Calculations on Cl3KNi (No. 221) with r²SCAN+U+rVV10 yield a highest magnetic moment on any atom of 1.63 Bohr magnetons, a μ_0M_s of 0.00 T and an energy advantage of parallel spin alignment over the best alternative arrangement of -149 meV per magnetic atom.
Calculations on AgS4V2 (No. 141) with DFT-r2SCAN yield a highest magnetic moment on any atom of 1.57 Bohr magnetons, a μ_0M_s of 0.27 T, a magnitude of the spin polarization at the Fermi level of 97 % and an energy advantage of parallel spin alignment over the best alternative arrangement of 55 meV per magnetic atom.